Within binary-encounter-Bethe (BEB) theory on G0W0 levels//ωB97X-D3(BJ), gaseous MoO2Cl2(OMe2) (name: dichloro(dimethyl ether)dioxomolybdenum) (remark: not checked against measurements) is found to have an electron-impact ionization rate coefficient (Maxwellian electrons, kT = 2 eV) of 2.8e-16 m³/s, an electron-impact ionization rate coefficient (Maxwellian electrons, kT = 3 eV) of 3e-15 m³/s, an electron-impact ionization rate coefficient (Maxwellian electrons, kT = 5 eV) of 2.3e-14 m³/s and an electron-impact ionization rate coefficient (Maxwellian electrons, kT = 10 eV) of 1.3e-13 m³/s.

Within DD-r²SCAN, Mg on Hf's site next to Y on Hf's site in HfO2 (Pca21) (in its lowest form at each charge) (remark: not checked against measurements) is found to have a lowest principal value of the elastic dipole (positive if it expands the crystal) (charge -1, Fermi level at the valence band top) of -0.2 eV, a middle principal value of the elastic dipole (positive if it expands the crystal) (charge -1, Fermi level at the valence band top) of 15.1 eV and a highest principal value of the elastic dipole (positive if it expands the crystal) (charge -1, Fermi level at the valence band top) of 18.2 eV.